DD-r²SCAN run on diamond cubic silicon [Fd-3m, no. 227], interstitial oxygen paired with interstitial hydrogen (O_i–H_i), net spin 0 μB at charge +1 and 1 μB at charge 0 (remark: one charge is never the lowest (negative U); such barriers missed their lab check, and real ones can be far lower) finished: activation barrier for capture of an electron at charge +1, Marcus model = 0.11 eV, ΔEb for h⁺ capture (Marcus), initial charge state 0 = 2.22 eV
RPBE + defect scattering theory run on orthorhombic RhSi (rhodium silicide) [Pnma, no. 62], nickel-on-rhodium substitution (NiRh) (remark: not checked against measurements; only the initial slope, as a whole at.% may add far less) finished: average residual resistivity per at.% over crystal directions, dilute limit = 52.2 μΩ cm per at.%
r2SCAN run on Sc_i in amorphous SiO2, Fermi level at mid-gap (remark: not checked against measurements; a learned potential made the glass) finished: energetically favored charge state = 1 e
HSE06 on r²SCAN geometries run on amorphous InGaZnO4, Zn atom (bonded to 5 O; to 4 O without the defect; 3.47 Å from the defect) at interstitial H (charge -1; as H on metal; nearest metals Ga at 1.7 Å, Zn at 1.8 Å, Ga at 2.9 Å, Zn at 2.9 Å and Ga at 3.2 Å) (remark: such values missed their lab check; a learned potential made the glass; usually not the lowest form at this charge) finished: ⁶⁷Zn quadrupole coupling C_Q (eQV_zz/h) = 26.5 MHz
B2GP-PLYP-D3(BJ)//ωB97X-D3(BJ) run on gas-phase dissociative electron attachment e⁻ + Si(NH2)(OMe) → Si(NH2)⁻ + OCH3 (remark: not checked against measurements; a ground state's spin is unsure) finished: thermodynamic threshold energy at 0 K = 4.65 eV
ωB97M-V/SMD//B3LYP-D4 run on HF2⁻-mediated Ge–O bond scission in the GeO2 model cluster GeF3-OGe(OH)3 in water, 3 further explicit waters, etchant at 1 mol/L, associative path (remark: this method missed its lab check) finished: electronic part (gas phase) of the Gibbs activation barrier at 25 °C = -48.4 kJ mol⁻¹, implicit solvation term in ΔG‡ (25 °C) = 107.1 kJ mol⁻¹, vibrational zero-point term in the activation Gibbs energy at T = 25 °C = -8.6 kJ mol⁻¹, thermal correction to ΔH‡ at 25 °C (ZPE not included) = 0.4 kJ mol⁻¹, −TΔS contribution to ΔG‡ at 25 °C = -2.6 kJ mol⁻¹
harmonic transition-state theory on RPBE//rev-vdW-DF2 run on (CH3)2NNH2(a) → CH3N(CH2)NH2(a) + H(a) on the Ru(0001) facet finished: log10 of the forward rate constant in s⁻¹ at 200 °C = 6.5, log10 of the forward rate constant in s⁻¹ at 300 °C = 7.6, log10 of the forward rate constant in s⁻¹ at 400 °C = 8.3, 300 °C reverse rate constant per site at unit coverages, log10(k/s⁻¹) = 4.3, log10 of the reaction probability per incident gas molecule at 300 °C = -6.6
r²SCAN+rVV10 run on amorphous HfO2 with 6.7 OH per nm², carrying the product of MoCl5 → MoCl4* + Cl*, reaction MoCl4* + H2 → MoHCl3* + HCl, 1.19 nm² cell (remark: not checked against measurements; one patch of a glass that a learned potential made) finished: energy barrier with respect to the adsorbed state = 1.12 eV, ETS − E(separated reactants) = 1.06 eV, final-state energy with products adsorbed, relative to reactants at infinite separation = 0.91 eV, overall energy change of reaction from isolated reactants to isolated products = 1.40 eV, overall energy change from isolated reactants to isolated products (with annealing of the surface) = 1.19 eV, energy required to desorb the gaseous product = 0.49 eV